Simulation summary

near-interfacial O_i defect in an a-Al2O3/a-In3GaZn2O8 stack, 3.4 Å deep in amorphous In3GaZn2O8 measured from interface 2, 0 state with 1 In, 1 O and 1 Zn neighbours, -2 state with 1 In and 2 Zn neighbours
functional: TASK
remark: one site in one model; the glass itself may hold the carrier; the defect moves or rebonds away from this site; not converged with the cell's size; its depth differs with its charge; the same calculation in HSE06 missed its lab check
0/-2 trap level above the valence band edge of amorphous In3GaZn2O8: 0.46 eV

a-In-Ga-O (cation ratio In:Ga = 3:1), O atom (neighbours In at 2.06 Å (which has 5 O), In at 2.14 Å (5 O), In at 2.14 Å (5 O)), non-defective cell, melt-quench realization 8, spectrum broadened by 1 eV, photon energies calibrated using the experimental ZnO peak
functional: LAK with a full core hole on r2SCAN geometries
remark: such values missed their lab check; a learned potential made the glass
O K-edge onset energy (σ = 0.25 Mb): 531.05 eV
O K-edge XAS centroid (528–548 eV): 538.40 eV
O K-edge XAS peak position (1st of 5 peaks): 532.6 eV
O K-edge XAS peak position (peak 2 of 5): 535.8 eV
energy of the 3rd of 5 peaks in the O K-edge XAS spectrum: 538.3 eV
photon energy of the 4th of 5 absorption maxima at the oxygen K edge: 544.5 eV

bare 4H-SiC(11-20), recoil ejection of C from the surface, kick along the outward normal to the C atom, which has 4 C-Si bonds to the surface and lies 1.56 Å below the highest atom, 1.07 nm² cell at 0 K
functional: HSE06 on r2SCAN geometries
remark: not checked against measurements
energy cost of removing a neutral carbon atom with all atomic positions fixed: 12.10 eV

a-Ga-Zn-O (cation ratio Ga:Zn = 1:5), O atom (bonded to 4 Zn; 3.03 Å from the defect) at interstitial H (charge +1; as a hydroxyl; nearest metals Zn at 2.4 Å, Zn at 2.4 Å, Zn at 2.5 Å, Zn at 2.5 Å and Zn at 2.7 Å)
functional: DFT (r2SCAN)
remark: not checked against measurements; a learned potential made the glass; without the cell's charged background, about 0.2 eV higher per unit of positive charge; with the core hole its sign may differ
ΔEB(O 1s, initial state) with respect to the pristine-film O average: 0.08 eV
change in the atom's initial-state O 1s binding energy on introducing the defect: 0.12 eV

monoclinic (P21/c) ZrO2 with uncompensated vacancies on 3.12% of the O sites, clamped to the polar phase's (001) plane at +2% biaxial strain, in its own lowest orientation, Zr32O62 cell
functional: DFT-PBEsol
remark: not checked against measurements
relative energy (polar Pca2_1 film = 0): -72.5 meV per formula unit

rutile titanium(IV) oxide, Tc(Ti) center, charge 0, spin 3/2, about D2h symmetry, nucleus: Ti with 6 O at 1.93 to 2.00 Å, 2.98 Å from the atom with the most spin, mean of 2 alike
functional: PBEsol on HSE06 geometries
remark: not checked against measurements
⁴⁷Ti quadrupolar coupling constant: -14.6 MHz

zinc blende AlN with In on 4.17% of the cation sites and La on 4.17% of the cation sites, stress-free, one quasi-random Al44In2La2N48 cell
functional: r2SCAN+rVV10
remark: not checked against measurements
lattice constant a: 4.439 angstrom

polar orthorhombic Hf0.5Zr0.5O2 (space group Pca2_1) with 3.12% of the cations replaced by La and 3.12% by P, σ = 0, Hf15Zr15LaPO64 SQS (one configuration), monodomain, direction 1 = longest axis, direction 3 = +P defined from the fluorite structure
functional: DFT (r2SCAN)
remark: not checked against measurements
elastic constant C11: 314 GPa
elastic constant C22: 356 GPa
elastic constant C33: 356 GPa
elastic constant C23: 132 GPa
elastic constant C13: 105 GPa
elastic constant C12: 123 GPa

(33-65) TB in TaN (WC structure)
functional: DFT (r2SCAN)
remark: a lower structure may exist
d_min(N-N): 2.65 angstrom
shortest N–Ta interatomic distance: 1.94 angstrom
d_min(Ta-Ta): 2.65 angstrom

bare m-ZrO2(001) surface, ordered monolayer of the phosphonic acid C10H6F17O3P (R-PO(OH)2 → RPO3H* + H*, R = 1H,1H,2H,2H-perfluorodecyl, H* on a surface anion), surface density 3.73 molecules per nm², 1 in each cell
functional: r2SCAN+rVV10 on rev-vdW-DF2 geometries
remark: this kind of calculation missed its lab check; such changes were mostly too negative; the surface may rebuild to a lower form
work function shift relative to the uncoated surface, from the vacuum potential step in the absence of band bending: 0.45 eV

carbon (C) (Fd-3m, no. 227), Pd(C) center, q = +1, S = 1/2, approximately C_3v symmetry
functional: PBEsol on HSE06 geometries
spin population summed over all C atoms: 0.80 electrons
spin population summed over all Pd atoms: 0.20 electrons

low-cristobalite SiO2(101) (single-silanol coverage: 4.9 nm⁻²), band of the antisymmetric C-H stretch of CH3 bonded to Si (6 modes per cell) at the reacting site before the step O-SiMe3* + AlMe2(OiPr) → O-AlMe(OiPr)* + SiMe4 (earlier: SiMe3(NMe2) binds at O-H and loses NMe2 as HNMe2), simulation cell of 1.6 nm²
functional: r2SCAN+rVV10
remark: such values missed their lab check in r2SCAN+rVV10
intensity-weighted average harmonic wavenumber: 3094 cm^-1
anharmonic wavenumber estimated from a Morse potential: 2968 cm^-1
harmonic wavenumber ν̃ of the deuterated analogue (D instead of H): 2288 cm^-1